monoclinic PbZrSi2O7 (C2, #5), at the lattice parameters of CaZrSi2O7 by vdW-DF (remark: doubtful) -> average electron effective mass 1.09 m_0
Mg3Cd2Zn3O8 (Cm) by r2SCAN -> average electron effective mass 0.27 m_0